HSE06+D3(BJ) run on InScN2 (R-3m), under uniaxial strain of +4.5% in the [1-100] direction, other dimensions fixed (remark: doubtful: it includes the strain energy of another functional's geometry) finished: E(ε) − E(0) = 68.18 meV atom⁻¹
r2SCAN+D3(BJ) run on cubic diamond (carbon), (111) in-plane biaxial strain of -1% finished: E(ε) − E(0) = 5.114 meV atom⁻¹, average in-plane normal stress (+ tensile, − compressive) = -13.64 GPa
PET-OMAD-S (machine-learned potential) run on Cu2AgGe (Pm), under uniaxial strain of -4.5% in the [010] direction, other dimensions fixed finished: E(ε) − E(0) = 17.16 meV atom⁻¹, σ_uniaxial (tensile > 0) = -9.505 GPa
MACE-MPA-0 (machine-learned potential) run on RuBiO3 (R3c), (0001) in-plane biaxial strain of +3% finished: E(ε) − E(0) = 15.13 meV atom⁻¹, average in-plane normal stress (+ tensile, − compressive) = 6.383 GPa
PBEsol run on GaIn5PAs5 (P3m1), (0001) in-plane biaxial strain of -0.75% finished: E(ε) − E(0) = 1.209 meV atom⁻¹, average in-plane normal stress (+ tensile, − compressive) = -0.941 GPa
MACE-MPA-0 (machine-learned potential) run on ZrSi4GeN8 (I-4), (001) in-plane biaxial strain of +1.6%, no out-of-plane cell relaxation finished: E(ε) − E(0) = 7.483 meV atom⁻¹, average in-plane normal stress (+ tensile, − compressive) = 6.523 GPa
SevenNet-l3i5 (machine-learned potential) run on RbCsO (F-43m), (001) in-plane biaxial strain of -1% finished: E(ε) − E(0) = 1.104 meV atom⁻¹, average in-plane normal stress (+ tensile, − compressive) = -0.619 GPa
EAM (force field) run on Ni4PtFe3 (P4/mmm), under uniaxial strain of +1% in the [001] direction, other dimensions fixed finished: E(ε) − E(0) = 0.727 meV atom⁻¹, σ_uniaxial (tensile > 0) = 2.048 GPa
GFN1-xTB (tight binding) run on alpha-trisilicon tetranitride (P31c), (0001) in-plane biaxial strain of -1% finished: E(ε) − E(0) = 2.509 meV atom⁻¹, average in-plane normal stress (+ tensile, − compressive) = -3.539 GPa
LDA run on cobalt monoboride (Pnma), -1.2% [100] uniaxial strain finished: E(ε) − E(0) = 1.088 meV atom⁻¹, σ_uniaxial (tensile > 0) = -4.074 GPa
LDA run on NaYAsBr (R3m), -2% biaxial strain in the (0001) plane finished: E(ε) − E(0) = 5.613 meV atom⁻¹, average in-plane normal stress (+ tensile, − compressive) = -1.816 GPa
PET-OMat-S (machine-learned potential) run on trinickel nitride (P6_322), (0001) in-plane biaxial strain of +2%, no out-of-plane cell relaxation finished: E(ε) − E(0) = 10.04 meV atom⁻¹, average in-plane normal stress (+ tensile, − compressive) = 7.726 GPa